{"formula": "O-site F dopant in a-InGaZnO4", "case": "on the oxygen site formerly bound to gallium at 1.90 Å, zinc at 2.13 Å and indium at 2.18 and 2.25 Å", "xc": "hybrid DFT (HSE06)", "remark": "a learned potential made the glass; not checked against measurements; one site in one model", "reaction energy of filling the O vacancy (negative if favourable) (from ½F2, charge 0 when empty and +1 when filled, Fermi level at the conduction band minimum) [eV]": -4.48, "reaction energy of filling the O vacancy (negative if favourable) (from ½F2, charge +2 when empty and +1 when filled, Fermi level at the conduction band minimum) [eV]": -4.59}